Calculated properties

1. YNi2B2C (yttrium nickel borocarbide) (I4/mmm), -2.4% biaxial strain in the (100) plane: GGA-PBEsol volume 10.3 Å³ per atom
2. Cu2Sn2AsBiSb2 (C2): optPBE-vdW computed band gap 0.00 eV
3. In2Sb2TeSe5 (Pm): rVV10 mean electron mass 0.25 electron masses
4. BaCaLa2O5 (Immm): MACE-MPA-0 (machine-learned potential) energy of formation -3.17 eV per atom
5. Ag3PS4 (silver tetrathiophosphate) (Pmn2_1), +1.5% biaxial strain in the (001) plane: CHGNet 0.3.0 (machine-learned potential) (remark: without LO-TO splitting) top optical phonon 386 cm⁻¹
6. MoNi2Ga (P4/mmm): MACE-MPA-0 (machine-learned potential) volume 12.7 Å³ per atom
7. L12-ordered CoPt3, +1.5% biaxial strain in the (001) plane: GGA-PBEsol lowest optical phonon at the zone centre (negative if imaginary) 109.8 cm⁻¹
8. PtSnTe3S (P3m1): r2SCAN+D3(BJ) volume 26.2 Å³ per atom
9. Sc5InN6 (P2/m): HSE computed band gap 1.57 eV
10. Cs2Cu2SSe (Amm2): GGA-PBEsol static permittivity 8.1
11. Ba3Rh6Zn2Cd (C2/m): r²SCAN mean distance from Zn to its 6 nearest neighbours 2.593 Å, mean distance from Cd to its 6 nearest neighbours 2.660 Å
12. ScNb2Pt6Ni3 (C2/m): r²SCAN energy of formation -0.68 eV per atom
13. Ag6TaNbS8 (P-4m2): BLYP volume 31.9 Å³ per atom
14. Cd3SSeTe (Imm2): revTPSS hole mass (harmonic mean over directions) 0.205 m_e
15. Cs2GeF2Cl4 (I4/mmm): r²SCAN (remark: doubtful: two programs disagree under PBEsol) birefringence (extraordinary less ordinary index) -0.058
16. AgCuIn2Bi2 (F222): PET-MAD-S 1.6 (machine-learned potential) shear modulus (Hill average) 8.29 GPa, Young's modulus (Hill average) 23.76 GPa, Poisson's ratio (Hill average) 0.433, longitudinal speed of sound in a polycrystal 2.706 km/s, transverse speed of sound in a polycrystal 0.929 km/s, elastic Debye temperature 109.7 K
17. Mg2GeSiSb4 (I-4): r²SCAN density 4.286 g/cm³, mean distance to the nearest neighbour 2.655 Å, lattice constant a 6.409 Å, lattice constant c 12.01 Å, mean distance from the Sb site to its 4 nearest neighbours 2.721 Å
18. YSc2Al2N5 (I4/mmm): r²SCAN mean electron mass 0.30 electron masses
19. NaPd2 (Fd-3m): PET-MAD-S 1.6 (machine-learned potential) shear modulus (Hill average) 40.00 GPa, Young's modulus (Hill average) 104.3 GPa, elastic constant C11 129.5 GPa, elastic constant C12 67.86 GPa, elastic constant C44 47.61 GPa, Poisson's ratio (Hill average) 0.303
20. RbAsF4 (C2): GGA-PBEsol static permittivity 6.8
21. InFeB2O6 (R-3): GGA-PBEsol (remark: not the ground state) bulk modulus 174 GPa
22. Fe3PtPd2 (Cmmm): GGA-PBEsol energy of formation -0.09 eV per atom
23. Ga2AlN3 (P63mc): GGA-PBEsol lowest optical phonon at the zone centre (negative if imaginary) 79.11 cm⁻¹, mean lattice thermal conductivity at 300 K 151.2 W/(m K), lattice thermal conductivity across the c axis at 300 K 176.5 W/(m K), lattice thermal conductivity along the c axis at 300 K 100.5 W/(m K), mean lattice thermal conductivity at 300 K with a single isotope of each element 165.6 W/(m K)
24. Mg5CdZn2O8 (P4/mmm), at 10 GPa: HSE computed band gap 2.69 eV